First-principles data

1. wurtzite boron arsenide, (0001)-plane biaxial strain: +1%: DFT-PBEsol calculated min. direct gap 1.770 eV [measured: unstrained BAs (F-43m): smallest direct gap = 4.12 eV (298 K, ellipsometry)]
2. MnFePt3Ni3 (P-4m2), +3% biaxial strain in the (001) plane: DFT-r2SCAN DOS near E$_F$ (about ±0.2 eV) 0.438 states/eV per atom, spin polarization around the Fermi energy -32.88 %, max. atomic spin moment m$_s$ 3.981 μB, strain energy per atom 17.75 meV/atom, mean biaxial stress (tension positive) 6.772 GPa
3. BiRu$_2$AlO$_6$ (#146): PET-OMat-S (machine-learned potential) softest optical mode frequency at q = 0 (negative if unstable) 99.49 cm^-1
4. TiMoGe2 (P-6m2), +0.8% biaxial strain in the (0001) plane: rSCAN calculated band gap 0.00 eV
5. Cd$_2$AlIn$_3$O$_8$ (#166), (0001)-plane biaxial strain: +3.6%: HSE06@PBE calculated min. direct gap 2.149 eV
6. PbSn$_4$S$_5$ (#139), +2% uniaxial strain parallel to [001]: DFT-PBEsol mean transverse strain ε$_{trans}$ -0.190 %
7. Nb$_2$S$_5$ (#139): SevenNet-l3i5 (machine-learned potential) (remark: doubtful: it relaxed to a cell whose proportions differ from the given one's by over 8%) softest optical mode frequency at q = 0 (negative if unstable) -93.71 cm^-1
8. SnSSe, two-dimensional crystal: DFT-r2SCAN (remark: doubtful) electron affinity (EA) 5.67 eV
9. InScMn$_2$O$_6$ (#164), spin-restricted: DFT-PBE calculated band gap 0.00 eV
10. Cs$_4$RhCuC$_4$ (#164), (11$\bar{2}$0)-plane biaxial strain: +3%: PW91 calculated min. direct gap 1.024 eV
11. TiWNi$_3$Al$_3$ (#160): EAM (force field) (remark: without LO-TO splitting) ω$_{max}$(Γ) 273 cm^-1
12. β-indium monoselenide, (0001)-plane biaxial strain: +1.6%: PBE+D3 average volume per atom 31.0 Å³ per atom
13. SnSiO4 (C2): MACE-MPA-0 (machine-learned potential) (remark: without LO-TO splitting) ω$_{max}$(Γ) 1105 cm^-1
14. Li$_2$VSe$_2$ (#115), spins antiparallel between neighbouring (100) planes: DFT-HSE06 calculated band gap 0.00 eV
15. Sn3GeSi2N8 (Imm2), +3.38% shear strain between [001] and [010]: MACE-MPA-0+D3(BJ) (machine-learned potential) strain energy per atom 5.511 meV/atom, τ 4.758 GPa
16. Sb$_4$Se$_3$Te$_3$, two-dimensional crystal, uniaxial Δa/a$_0$ = +1.5%, with a the shortest lattice vector: DFT-PBEsol electron affinity (EA) 4.85 eV